First-principles data

| compound | functional | remark | activation barrier from the separately adsorbed reactants [eV] |
|---|---|---|---|
| the reaction Ru(CH2CHCHCH2)(CO)3* + O* → Ru(CO)3* + CH2CHCHCH2O* on Ru(0001) | optB88-vdW//rev-vdW-DF2 | the same calculation in rev-vdW-DF2 missed its lab check; the saddle is only one stage's, and another may be higher; a much lower path may exist; DFT didn't follow the whole path | 2.71 |
| reaction Mo(EtCp)* + O* → Mo* + cyclo[C(CH2CH3)(O)CHCHCHCH]* on Mo(110) | optB88-vdW//rev-vdW-DF2 | the same calculation in rev-vdW-DF2 missed its lab check; a lower path, on which other bonds change too, may exist | 2.66 |